First-principles data

Calculations on ZnCuAg4 (space group C2/m) with r2SCAN yield a volume per atom of 15.8 Å³ per atom.